| formula | symmetry | method | remark | CBM effective mass [m₀] |
|---|---|---|---|---|
| Pb$_3$SnSe$_3$Te | R3m | r2SCAN+rVV10 | doubtful | 0.13 |
| Tl2TeSeO6F2 | Pm | TASK | - | 0.58 |
| MgP$_2$ | Pna2$_1$ | DFT (PBEsol) | - | 0.49 |
| K$_2$InBiBr$_6$ | R3 | r2SCAN meta-GGA | - | 0.56 |
| CsNbO3 | P4mm | DFT (PBEsol) | doubtful | 0.48 |
| LuH$_2$S$_2$Cl | P2$_1$/m | r2SCAN meta-GGA | - | 0.68 |
| Mg$_2$AlNO$_2$ | Cmc2$_1$ | DFT (PBEsol) | - | 0.30 |
| CaPdH6 | R-3m | PBEsol+SOC | - | 0.32 |
| Cu$_2$CoI$_4$ | I$\bar{4}$2m | DFT (PBEsol) | - | 1.67 |
| MgHgO$_2$ | R$\bar{3}$m | MGGAC | - | 0.46 |
| RbSr$_2$TlI$_6$ | R3 | r2SCAN meta-GGA | - | 0.90 |
| AgCuCo$_2$O$_4$ | P$\bar{6}$m2 | HSE03 | - | 0.76 |
| MgZn3Se2Te2 | P3m1 | DFT-LDA | - | 0.08 |
| Na$_3$LiCl$_2$I$_2$ | C2 | r2SCAN+D3(BJ) | - | 0.40 |
| Cd2Zn3Se2Te3 | R3m | r2SCAN+D4 | - | 0.11 |
| LiHg$_2$BSe$_4$ | I$\bar{4}$ | HSE06 hybrid DFT | - | 0.16 |